Formula, Case, Theory, Remark, "Core-level F 1s binding energy (from the vacuum level of the adsorbate-free surface, calibrated to one measured line) [eV]"
fluorinated monoclinic HfO₂(1̄11) surface (18.3 F/nm²), "surface F atom (bonded to 3 Hf; 3.5 Å below the adsorbate-free surface's top heavy atom; one of 2 alike) beside intact adsorbed AlEt3, coverage 0.76 per nm²", r²SCAN ΔSCF on r²SCAN+rVV10 geometries, "its lab check passed, but had no case like this; the surface is metastable, as it has a lower form; partly dissociated, with a bond stretched by over 18%; a bond of the surface opens", 692.90